Relaxed structures from a DFT study of interstitial F at the perfect screw dislocation in Si (Fd-3m)

They can include metastable forms and reference structures, such as a clean host or a free molecule. Learned potentials proposed many of the starting structures, and made any amorphous part.

The defect in the dipole's cell (FSi576), relaxed in r2SCAN:
577
Lattice="20.3435 -18.8596 1.9249 19.8426 18.8596 -1.9245 0 0 15.3992" pbc="T T T"
Si 28.89 9.816 -0.959
Si 13.283 8.966 -0.689
Si 26.658 9.072 -0.731
Si 13.278 6.611 -0.625
Si 15.502 9.774 -0.552
Si 24.412 13.009 -0.576
Si 17.76 5.878 -0.461
Si 24.434 5.932 -0.533
Si 19.978 6.685 -0.451
Si 19.971 9.041 -0.494
Si 22.193 9.847 -0.536
Si 15.503 12.132 -0.521
Si 22.189 12.204 -0.485
Si 17.721 12.935 -0.446
Si 17.788 3.524 -0.32
Si 17.7 15.29 -0.314
Si 19.912 16.106 -0.293
Si 15.734 0.364 -0.026
Si 39.059 0.387 0.01
Si 19.851 18.457 -0.046
Si 13.57 -0.453 0.051
Si 5.598 0.441 0.081
Si 24.638 -3.513 0.399
Si 13.505 -2.812 0.362
Si 5.487 2.785 0.36
Si 34.524 3.473 0.38
Si 26.864 -2.716 0.54
Si 32.299 2.656 0.495
Si 11.32 -3.701 0.645
Si 7.718 3.508 0.611
Si 11.307 -6.02 0.718
Si 7.711 5.882 0.706
Si 29.141 -6.669 0.845
Si 30.019 6.668 0.839
Si 29.143 -9.035 0.923
Si 30.021 9.029 0.918
Si 9.055 -6.685 1.043
Si 9.925 9.016 0.973
Si 9.925 6.652 1.052
Si 31.351 -5.886 1.186
Si 27.746 3.644 1.231
Si 27.774 5.979 1.165
Si 12.159 9.764 1.19
Si 25.544 9.851 1.238
Si 31.342 -3.502 1.284
Si 12.203 2.678 1.35
Si 14.408 5.845 1.345
Si 25.545 12.215 1.3
Si 6.765 -2.665 1.378
Si 16.63 6.647 1.438
Si 23.319 6.71 1.403
Si 16.625 9.003 1.388
Si 23.316 9.067 1.371
Si 18.845 9.807 1.43
Si 14.378 12.916 1.391
Si 4.546 -3.488 1.499
Si 33.579 -2.799 1.529
F 29.233 0.247 1.547
Si 25.554 2.802 1.527
Si 14.423 3.487 1.492
Si 21.1 5.906 1.481
Si 18.838 12.163 1.473
Si 21.056 12.969 1.463
Si 10.286 -0.55 1.605
Si 18.911 2.737 1.638
Si 21.122 3.55 1.614
Si 21.03 15.322 1.603
Si 33.448 -0.457 1.802
Si 23.363 -0.384 1.922
Si 2.198 0.417 1.906
Si 12.405 0.354 1.885
Si 18.987 0.387 1.907
Si 35.682 0.362 1.907
Si 25.536 0.454 1.852
Si 16.781 -0.432 1.956
Si 6.678 -0.34 2.028
Si 19.158 -16.121 2.179
Si 21.369 -15.306 2.202
Si 21.28 -3.539 2.215
Si 16.833 -2.785 2.189
Si 21.348 -12.951 2.333
Si 19.09 -6.7 2.341
Si 14.62 -3.589 2.292
Si 23.494 -2.728 2.263
Si 35.652 2.705 2.259
Si 4.362 3.574 2.286
Si 16.882 -12.219 2.371
Si 23.567 -12.149 2.411
Si 16.876 -9.86 2.423
Si 23.566 -9.791 2.444
Si 19.098 -9.057 2.383
Si 14.633 -5.944 2.421
Si 21.309 -5.894 2.354
Si 14.657 -13.023 2.459
Si 25.789 -6.63 2.521
Si 10.155 -2.774 2.513
Si 12.414 -9.09 2.62
Si 25.786 -8.986 2.582
Si 12.417 -6.741 2.63
Si 28.031 -3.493 2.6
Si 31.17 3.491 2.556
Si 28.026 -5.865 2.713
Si 8.814 2.866 2.657
Si 31.156 5.856 2.694
Si 8.711 0.56 2.933
Si 28.893 9.827 2.897
Si 7.934 -5.866 3.034
Si 11.058 5.849 3.044
Si 32.506 -6.742 3.104
Si 28.915 2.925 3.113
Si 26.662 6.707 3.146
Si 26.664 9.068 3.136
Si 7.947 -3.498 3.155
Si 30.232 -2.754 3.243
Si 11.062 3.483 3.184
Si 13.282 6.635 3.228
Si 13.277 8.997 3.163
Si 28.763 0.629 3.301
Si 24.435 5.936 3.325
Si 15.503 9.782 3.296
Si 22.189 9.84 3.31
Si 15.498 12.138 3.326
Si 24.408 12.999 3.262
Si 34.71 -3.588 3.446
Si 17.753 5.87 3.386
Si 19.973 6.679 3.395
Si 19.968 9.035 3.353
Si 22.186 12.197 3.361
Si 17.717 12.942 3.404
Si 36.924 -2.783 3.549
Si 3.396 -2.718 3.481
Si 15.562 2.698 3.474
Si 17.776 3.514 3.525
Si 24.446 3.583 3.456
Si 17.696 15.297 3.536
Si 22.238 2.768 3.56
Si 19.907 16.109 3.56
Si 3.244 -0.378 3.819
Si 26.694 -0.369 3.791
Si 36.87 -0.429 3.778
Si 15.606 0.356 3.831
Si 22.296 0.418 3.828
Si 39.079 0.386 3.83
Si 19.835 18.458 3.823
Si 13.381 -0.46 3.932
Si 20.104 -0.403 3.856
Si 5.409 0.436 3.898
Si 32.5 0.368 3.87
Si 22.495 -16.093 4.101
Si 18.029 -15.345 4.135
Si 17.952 -3.569 4.129
Si 20.163 -2.754 4.109
Si 13.491 -2.804 4.211
Si 5.474 2.794 4.211
Si 34.526 3.492 4.248
Si 18.006 -12.988 4.275
Si 24.688 -12.932 4.337
Si 20.227 -12.181 4.267
Si 20.22 -9.824 4.31
Si 15.756 -6.726 4.334
Si 22.435 -6.663 4.305
Si 17.975 -5.924 4.26
Si 24.625 -3.5 4.255
Si 30.426 -0.581 4.322
Si 13.544 -12.239 4.432
Si 15.759 -9.082 4.364
Si 22.443 -9.021 4.354
Si 24.658 -5.86 4.404
Si 26.846 -2.694 4.394
Si 32.305 2.689 4.395
Si 26.911 -12.152 4.509
Si 13.54 -9.886 4.499
Si 26.911 -9.797 4.523
Si 11.259 -3.527 4.46
Si 7.659 3.683 4.497
Si 11.267 -5.902 4.554
Si 7.67 6.002 4.571
Si 29.147 -6.688 4.7
Si 30.02 6.655 4.687
Si 29.14 -9.047 4.77
Si 9.93 9.022 4.825
Si 30.02 9.019 4.763
Si 9.051 -6.668 4.901
Si 9.923 6.665 4.897
Si 31.4 -6.022 5.018
Si 27.797 5.908 5.041
Si 31.414 -3.7 5.101
Si 12.161 9.771 5.066
Si 25.53 9.869 5.081
Si 6.773 -2.697 5.198
Si 12.212 2.648 5.227
Si 27.789 3.539 5.155
Si 14.407 5.832 5.191
Si 16.625 9.001 5.235
Si 23.31 9.069 5.221
Si 25.531 12.224 5.15
Si 4.552 -3.503 5.336
Si 14.431 3.47 5.345
Si 21.093 5.909 5.329
Si 16.628 6.642 5.287
Si 23.31 6.713 5.253
Si 18.847 9.807 5.277
Si 18.842 12.164 5.318
Si 14.386 12.911 5.25
Si 21.062 12.973 5.309
Si 33.601 -2.808 5.379
Si 25.562 2.793 5.386
Si 21.04 15.329 5.448
Si 8.692 0.531 5.453
Si 18.902 2.738 5.483
Si 21.112 3.554 5.462
Si 6.573 -0.373 5.732
Si 33.677 -0.45 5.694
Si 18.97 0.386 5.73
Si 25.634 0.452 5.712
Si 16.78 -0.434 5.758
Si 23.427 -0.378 5.778
Si 2.199 0.415 5.802
Si 35.84 0.365 5.768
Si 12.302 0.323 5.878
Si 19.165 -16.124 6.022
Si 21.377 -15.314 6.046
Si 16.826 -2.784 6.029
Si 14.616 -3.594 6.137
Si 21.283 -3.534 6.07
Si 23.497 -2.721 6.126
Si 35.681 2.705 6.103
Si 4.359 3.572 6.141
Si 21.353 -12.959 6.181
Si 16.886 -12.21 6.225
Si 19.1 -9.051 6.235
Si 19.092 -6.695 6.195
Si 21.311 -5.889 6.207
Si 14.664 -13.011 6.323
Si 23.573 -12.157 6.26
Si 16.878 -9.854 6.276
Si 23.565 -9.802 6.293
Si 14.632 -5.948 6.262
Si 12.408 -9.088 6.443
Si 25.792 -9.022 6.427
Si 12.409 -6.731 6.432
Si 25.785 -6.661 6.366
Si 28.009 -3.52 6.432
Si 8.822 2.752 6.364
Si 31.124 3.484 6.433
Si 10.164 -2.883 6.505
Si 28.011 -5.884 6.558
Si 31.138 5.854 6.553
Si 28.889 9.818 6.741
Si 10.268 -0.577 6.782
Si 30.399 -0.618 6.776
Si 7.917 -5.863 6.892
Si 11.042 5.844 6.887
Si 32.509 -6.735 7.001
Si 7.916 -3.497 7.033
Si 30.262 -2.927 6.963
Si 11.03 3.476 7.006
Si 26.644 6.737 6.962
Si 13.286 8.963 7.009
Si 26.653 9.083 6.966
Si 28.917 2.758 7.075
Si 13.279 6.608 7.074
Si 15.504 9.772 7.147
Si 24.411 13.01 7.12
Si 17.759 5.878 7.237
Si 24.43 5.935 7.168
Si 19.976 6.686 7.247
Si 19.97 9.042 7.204
Si 22.191 9.848 7.162
Si 15.506 12.129 7.179
Si 22.187 12.206 7.213
Si 34.717 -3.595 7.3
Si 3.415 -2.719 7.322
Si 15.577 2.707 7.332
Si 24.436 3.581 7.303
Si 17.723 12.933 7.254
Si 36.926 -2.784 7.409
Si 22.226 2.77 7.404
Si 17.786 3.525 7.378
Si 17.704 15.288 7.385
Si 19.915 16.105 7.407
Si 32.433 0.326 7.583
Si 22.268 0.418 7.65
Si 13.57 -0.453 7.749
Si 3.371 -0.376 7.678
Si 20.068 -0.403 7.692
Si 26.657 -0.38 7.72
Si 36.891 -0.435 7.676
Si 15.734 0.365 7.671
Si 39.076 0.388 7.705
Si 19.855 18.456 7.655
Si 5.596 0.44 7.78
Si 22.49 -16.092 7.96
Si 18.047 -15.336 7.982
Si 17.941 -3.565 7.977
Si 20.151 -2.753 7.957
Si 28.774 0.536 7.994
Si 18.016 -12.983 8.123
Si 20.234 -12.179 8.114
Si 17.966 -5.921 8.109
Si 24.638 -3.511 8.103
Si 13.505 -2.811 8.061
Si 5.486 2.784 8.059
Si 34.532 3.476 8.083
Si 24.69 -12.932 8.197
Si 20.224 -9.824 8.158
Si 15.753 -9.081 8.215
Si 22.444 -9.022 8.202
Si 15.746 -6.724 8.185
Si 22.436 -6.666 8.154
Si 24.659 -5.868 8.248
Si 32.314 2.653 8.207
Si 13.527 -12.228 8.285
Si 13.524 -9.864 8.347
Si 11.32 -3.7 8.344
Si 26.857 -2.702 8.252
Si 7.718 3.506 8.31
Si 26.905 -12.135 8.408
Si 26.908 -9.785 8.401
Si 11.307 -6.019 8.417
Si 7.711 5.88 8.406
Si 29.147 -6.683 8.547
Si 30.014 6.675 8.54
Si 29.144 -9.044 8.623
Si 30.021 9.034 8.617
Si 9.055 -6.683 8.742
Si 9.927 9.009 8.675
Si 9.926 6.647 8.752
Si 31.37 -5.935 8.888
Si 27.743 3.688 8.935
Si 27.762 6.009 8.865
Si 12.164 9.748 8.895
Si 25.539 9.86 8.935
Si 31.376 -3.572 8.982
Si 12.203 2.678 9.05
Si 14.407 5.846 9.047
Si 25.542 12.222 8.999
Si 6.764 -2.665 9.077
Si 16.63 6.646 9.138
Si 23.314 6.715 9.102
Si 16.625 9.003 9.089
Si 23.314 9.072 9.071
Si 18.845 9.807 9.131
Si 14.383 12.907 9.094
Si 4.545 -3.487 9.197
Si 33.596 -2.811 9.228
Si 25.558 2.799 9.227
Si 14.423 3.488 9.193
Si 21.096 5.909 9.18
Si 18.838 12.163 9.174
Si 21.056 12.969 9.163
Si 10.287 -0.549 9.304
Si 18.907 2.738 9.337
Si 21.116 3.553 9.314
Si 21.029 15.322 9.304
Si 33.525 -0.464 9.505
Si 25.494 0.441 9.547
Si 23.331 -0.383 9.621
Si 2.201 0.416 9.607
Si 12.406 0.355 9.585
Si 18.977 0.389 9.608
Si 35.734 0.362 9.605
Si 16.774 -0.431 9.657
Si 6.676 -0.34 9.727
Si 19.164 -16.121 9.877
Si 21.373 -15.305 9.901
Si 21.276 -3.541 9.914
Si 16.831 -2.784 9.889
Si 21.35 -12.951 10.033
Si 19.089 -6.7 10.041
Si 14.619 -3.589 9.992
Si 23.486 -2.725 9.962
Si 35.667 2.706 9.956
Si 4.362 3.573 9.986
Si 16.885 -12.217 10.071
Si 23.568 -12.149 10.11
Si 16.876 -9.86 10.123
Si 23.566 -9.792 10.143
Si 19.098 -9.056 10.082
Si 14.632 -5.943 10.121
Si 21.307 -5.895 10.054
Si 14.662 -13.022 10.16
Si 25.79 -6.634 10.218
Si 10.155 -2.772 10.212
Si 31.157 3.492 10.242
Si 12.414 -9.088 10.32
Si 25.786 -8.989 10.281
Si 12.417 -6.739 10.329
Si 28.039 -3.505 10.287
Si 28.027 -5.872 10.409
Si 8.814 2.866 10.357
Si 31.154 5.856 10.389
Si 28.795 0.569 10.497
Si 8.71 0.559 10.632
Si 28.892 9.834 10.595
Si 7.934 -5.864 10.733
Si 11.058 5.848 10.746
Si 32.516 -6.765 10.812
Si 28.91 2.876 10.767
Si 26.651 6.733 10.839
Si 26.659 9.086 10.836
Si 7.947 -3.496 10.854
Si 30.26 -2.809 10.902
Si 11.062 3.482 10.885
Si 13.283 6.633 10.933
Si 13.278 8.995 10.872
Si 24.431 5.941 11.022
Si 15.504 9.78 10.999
Si 22.189 9.841 11.011
Si 15.498 12.136 11.032
Si 24.408 12.999 10.965
Si 34.718 -3.597 11.148
Si 24.441 3.587 11.145
Si 17.753 5.871 11.087
Si 19.972 6.68 11.096
Si 19.968 9.036 11.054
Si 22.186 12.198 11.062
Si 17.717 12.941 11.107
Si 3.396 -2.719 11.182
Si 15.561 2.699 11.175
Si 17.776 3.515 11.226
Si 17.694 15.297 11.242
Si 36.929 -2.787 11.252
Si 22.234 2.772 11.258
Si 19.906 16.108 11.263
Si 26.767 -0.344 11.411
Si 3.243 -0.379 11.522
Si 36.884 -0.434 11.487
Si 15.606 0.357 11.534
Si 22.278 0.421 11.526
Si 32.539 0.366 11.524
Si 39.088 0.385 11.537
Si 19.833 18.458 11.532
Si 13.381 -0.459 11.633
Si 20.092 -0.402 11.558
Si 5.408 0.436 11.6
Si 30.43 -0.571 11.715
Si 22.496 -16.094 11.801
Si 18.039 -15.342 11.835
Si 17.951 -3.569 11.829
Si 20.161 -2.753 11.809
Si 24.636 -3.491 11.944
Si 13.492 -2.803 11.911
Si 5.473 2.794 11.912
Si 34.532 3.494 11.94
Si 18.011 -12.986 11.975
Si 24.688 -12.933 12.037
Si 20.231 -12.179 11.967
Si 20.222 -9.822 12.009
Si 15.756 -6.725 12.033
Si 22.439 -6.66 12.003
Si 17.974 -5.924 11.959
Si 13.542 -12.237 12.13
Si 15.759 -9.081 12.064
Si 22.445 -9.019 12.053
Si 24.662 -5.853 12.099
Si 26.855 -2.668 12.064
Si 32.313 2.686 12.064
Si 26.911 -12.154 12.209
Si 13.54 -9.884 12.198
Si 26.911 -9.8 12.222
Si 11.26 -3.525 12.159
Si 7.659 3.683 12.197
Si 11.267 -5.899 12.254
Si 7.67 6.002 12.272
Si 29.147 -6.693 12.396
Si 30.02 6.664 12.377
Si 29.14 -9.05 12.469
Si 9.929 9.025 12.526
Si 30.02 9.025 12.459
Si 9.051 -6.664 12.6
Si 9.922 6.666 12.598
Si 31.4 -6.034 12.716
Si 27.795 5.921 12.714
Si 31.414 -3.717 12.786
Si 27.782 3.558 12.774
Si 12.157 9.779 12.772
Si 25.531 9.87 12.788
Si 6.774 -2.697 12.898
Si 12.212 2.648 12.928
Si 14.407 5.831 12.895
Si 16.625 9.001 12.938
Si 23.311 9.07 12.922
Si 25.532 12.224 12.854
Si 4.552 -3.504 13.038
Si 14.431 3.469 13.047
Si 21.093 5.909 13.03
Si 16.629 6.642 12.989
Si 23.31 6.714 12.953
Si 18.847 9.807 12.979
Si 18.843 12.164 13.021
Si 14.38 12.915 12.952
Si 21.063 12.973 13.011
Si 33.595 -2.816 13.074
Si 25.567 2.8 13.07
Si 21.04 15.329 13.149
Si 8.692 0.531 13.153
Si 18.903 2.738 13.184
Si 21.113 3.554 13.162
Si 25.655 0.453 13.331
Si 33.662 -0.456 13.379
Si 6.573 -0.373 13.433
Si 18.971 0.387 13.436
Si 16.781 -0.434 13.462
Si 23.441 -0.376 13.451
Si 2.197 0.415 13.507
Si 35.828 0.362 13.468
Si 12.302 0.323 13.579
Si 19.168 -16.125 13.723
Si 21.379 -15.314 13.748
Si 16.827 -2.784 13.73
Si 14.617 -3.593 13.837
Si 21.288 -3.531 13.767
Si 23.505 -2.718 13.815
Si 35.677 2.703 13.8
Si 4.359 3.573 13.842
Si 21.354 -12.958 13.881
Si 16.888 -12.209 13.923
Si 19.102 -9.049 13.934
Si 19.094 -6.693 13.894
Si 21.314 -5.887 13.905
Si 14.666 -13.009 14.018
Si 23.573 -12.156 13.96
Si 16.88 -9.852 13.975
Si 23.566 -9.8 13.992
Si 14.633 -5.947 13.962
Si 12.409 -9.085 14.141
Si 25.793 -9.02 14.125
Si 12.41 -6.728 14.131
Si 25.785 -6.659 14.061
Si 28.003 -3.513 14.101
Si 8.822 2.753 14.064
Si 31.146 3.502 14.103
Si 28.01 -5.878 14.25
Si 10.164 -2.882 14.206
Si 30.406 -0.612 14.169
Si 31.141 5.867 14.242
Si 10.268 -0.577 14.483
Si 7.918 -5.862 14.593
Si 30.246 -2.892 14.616
Si 11.042 5.845 14.587
Si 32.5 -6.723 14.71
Si 7.916 -3.497 14.734
Si 28.915 2.834 14.695
Si 11.03 3.477 14.707
Si 26.653 6.721 14.659
Si 34.706 -3.591 15.002
Si 3.415 -2.72 15.024
Si 15.579 2.705 15.033
Si 24.442 3.578 14.992
Si 36.917 -2.782 15.112
Si 22.233 2.768 15.102
Si 32.371 0.332 15.243
Si 28.705 0.544 15.19
Si 22.297 0.416 15.343
Si 3.373 -0.376 15.38
Si 20.087 -0.402 15.391
Si 26.613 -0.402 15.376
Si 36.867 -0.433 15.384
Si 22.49 -16.092 15.662
Si 18.044 -15.338 15.681
Si 17.945 -3.564 15.676
Si 20.157 -2.752 15.655
Si 18.014 -12.984 15.822
Si 20.233 -12.179 15.813
Si 17.968 -5.92 15.809
Si 24.69 -12.931 15.897
Si 20.224 -9.824 15.857
Si 15.755 -9.079 15.914
Si 22.445 -9.022 15.901
Si 15.748 -6.722 15.884
Si 22.437 -6.666 15.853
Si 24.661 -5.87 15.946
Si 13.532 -12.222 15.981
Si 13.526 -9.859 16.045
Si 26.906 -12.131 16.107
Si 26.909 -9.78 16.1
